Computed values

compound	symmetry	case	theory	remark	result
trigonal Al4In2N3Sb3	P3m1, no. 156	-	LDA	-	average volume per atom 20.0 Å³ per atom
LaAuAs	P63/mmc	-	LDA	-	calculated band gap 0.00 eV
orthorhombic FeCa2O3	Immm, no. 71	constrained to the Sr2FeO3 lattice	r²SCAN+SOC	-	electronic DOS in a window of about ±0.2 eV centered on the Fermi energy 0.215 states/eV per atom; largest atomic spin magnetic moment 3.191 Bohr magnetons; maximum absolute site-resolved orbital moment m_orb 0.039 Bohr magnetons
rhombohedral GeGa2Te4	R-3m, no. 166	-	HSE06	-	calculated band gap 0.00 eV
rhombohedral ordered Sr0.5Ca0.5S	R-3m, no. 166	-	MACE-MPA-0 (machine-learned potential)	without LO-TO splitting	ω_max(Γ) 242 cm-1
GaB2N2P	I-4m2	-	TASK	doubtful	m_e* 0.46 m0
monoclinic SnAlCaGe2	Cm, no. 8	-	PBEsol	-	average volume per atom 23.5 Å³ per atom
tetragonal GaMoAs	P4/nmm, no. 129	-	PBEsol	-	average volume per atom 15.4 Å³ per atom
L10 PdPt	-	-	rev-vdW-DF2	-	average volume per atom 15.2 Å³ per atom
ScZrIr2	P4/mmm	-	HSE06	-	electronic DOS in a window of about ±0.2 eV centered on the Fermi energy 0.318 states/eV per atom; mean Fermi velocity ⟨v_F⟩ 6.658 10⁵ m/s; VRH shear modulus G 80.73 GPa; VRH Young's modulus 210.9 GPa; elastic constant C11 297.9 GPa; elastic constant C12 94.87 GPa
cubic ZnIrNbMg	F-43m, no. 216	-	SevenNet-0 (machine-learned potential)	-	bulk elastic modulus 148 GPa
RbTaSI3Cl	P1	-	r²SCAN	doubtful	hole eff. mass (directional harmonic avg.) 1.408 m0
MgCu2InGaS5	Cm	-	r²SCAN	-	average volume per atom 20.4 Å³ per atom
orthorhombic ordered AlAs0.25P0.75	Amm2, no. 38	-	r²SCAN0	-	calculated minimum direct band gap 3.024 eV
tetragonal RbCsH2Cl4	I422, no. 97	-	SevenNet-0 (machine-learned potential)	-	lowest zone-centre optic mode frequency (negative when imaginary) -959.4 cm-1
monoclinic Ni8Pd3Co	C2/m, no. 12	-	HSE06	-	average volume per atom 12.5 Å³ per atom